Calculated properties

| Crystal | Symmetry | System | Theory | Remark | Result |
|---|---|---|---|---|---|
| electron-induced dipolar dissociation of gaseous InF₂Cl into F⁻ and InFCl⁺ | - | - | ωB97M-V//ωB97X-D3(BJ) | not checked against measurements | thermochemical threshold energy at 0 K 9.59 eV |
| β-Si₃N₄(0001) with surface densities of 6.0 nm⁻² for OH and 6.0 nm⁻² for NH | - | band of the antisymmetric Si-N stretch of NH bonded to two Si (one mode per cell), 1.5 nm² surface cell | PBEsol | such values missed their lab check in r2SCAN+rVV10; less sure, as it couples to atoms that were held | harmonic wavenumber 876 cm-1 |
| dinickel boride (Ni₂B) | I4/mcm | (101) single crystal, in-plane transport perpendicular to [111̄], fully diffuse surface scattering (p = 0) | r2SCAN + a Boltzmann size-effect model | not checked against measurements; its bulk resistivity comes from a calculation that missed its lab check | square-wire resistivity at 295 K (5 nm wide) 29.4 μΩ cm; square-wire resistivity at 295 K (10 nm wide) 18.9 μΩ cm; square-wire resistivity at 295 K (20 nm wide) 13.7 μΩ cm |
| reaction Ru(acac)3(g) + 3/2 Al(CH3)3(g) → Ru(s) + 3/2 Al(acac)(CH3)2(g) + 15/4 C2H4(g) + 3/2 CO2(g) | - | acac: acetylacetonate | optB88-vdW//rev-vdW-DF2 | this method missed its lab check, putting depositions too far uphill | electronic reaction energy -1.20 eV; reaction free energy with each gas at 1 bar (200 °C) -4.38 eV; reaction free energy with each gas at 1 bar (300 °C) -4.99 eV; reaction free energy with each gas at 1 bar (400 °C) -5.60 eV |
| the reaction Al(C2H5)2(Cp)* → Al(C2H5)2* + (Cp)* on Al-terminated γ-TiAl(110) | - | - | harmonic transition-state theory on RPBE//rev-vdW-DF2 | no saddle was found on the path; a reactant or product has no intact minimum; further bonds break past the saddle | log10 of the reaction probability per collision from the gas (300 °C) -10.3 |
| indium nitride (InN) | P6₃mc | 90° Shockley partial dislocation on the basal plane, Burgers vector 1/3⟨1-100⟩, line along ⟨11-20⟩, glide plane (0001), core structure: glide set, with the double-period reconstruction, dipole array with cores 17 Å apart | r²SCAN | not checked against measurements; the cell has little or no gap, so it may not be converged; depends a little on where the elastic correction puts the line | core energy (core radius b, mean of the In and N cores) 0.483 eV/Å |
| the reaction HCOOH* + F* → HCOO* + HF* on Mo(110) precovered with 7.1 F per nm² | - | 1.12 nm² cell | harmonic transition-state theory on rev-vdW-DF2 | this method missed its lab check on clean surfaces' barriers; the layer rearranges into a higher form than its reference, and a lower one may exist | log10 of the forward rate constant in s⁻¹ (200 °C, per site at unit coverages) 9.2; log10 of the forward rate constant in s⁻¹ (300 °C, per site at unit coverages) 9.8; log10 of the forward rate constant in s⁻¹ (400 °C, per site at unit coverages) 10.2 |
| neutral Ne atom interacting with a neutral Pt atom in vacuum | - | lowest electronic state found, relative to the separated-atom limit | scalar-relativistic LDA | not checked against measurements; lacks spin-orbit coupling, which matters here | interaction energy (2.6 Å apart) -0.041 eV; interaction energy (2.8 Å apart) -0.050 eV |
| a-InGaZnO (In:Ga:Zn = 2:2:1) | - | O atom (bonded to 1 In and 2 Ga at 1.86 to 2.11 Å), pristine structure from quench run 5 | r²SCAN | such values missed their lab check; a learned potential made the glass | quadrupole coupling C_Q of ¹⁷O 4.33 MHz; field-gradient asymmetry η 0.45 |
| aqueous cleavage of the Si-O bond of Si(OSiH3)2(CH3)-OSiH3 (a cluster model of a low-k organosilicate) by NH2OH (by its O) | - | plus 3 explicit H2O, etchant conc. 1 M, proceeding associatively | ωB97M-V/SMD//B3LYP-D4 | this method missed its lab check | gas-phase electronic part of the Gibbs energy barrier at 25 °C 46.9 kJ/mol; continuum solvation part of the Gibbs energy barrier at 25 °C -13.8 kJ/mol; zero-point part of the Gibbs energy barrier at 25 °C 6.5 kJ/mol; thermal enthalpy part of the Gibbs energy barrier at 25 °C -3.0 kJ/mol; entropic (-TΔS) part of the Gibbs energy barrier at 25 °C 61.2 kJ/mol |
| otherwise hydrogen-terminated Si(110) surface | - | band of the bend of SiH bonded to three Si (4 modes per cell) at the reacting site before the step SiH3Cl(g) → SiH3* + Cl* (at two bonded surface atoms (bare Si and bare Si)), 1.3 nm² surface cell | r2SCAN+rVV10 | not checked against measurements; this method's intensities are noisy on Si and Ge, and weak ones by twofold or more | infrared intensity (per cell, field normal to the surface) 1.6 km/mol |
| gaseous Htriaz | - | name: 1,3-diisopropyltriazene | ωB97X-D3(BJ) | - | shortest C-H bond length 1.100 Å; longest C-H bond length 1.105 Å; C-C bond length 1.527 Å; shortest C-N bond length 1.462 Å; longest C-N bond length 1.471 Å; shortest N-N bond length 1.239 Å |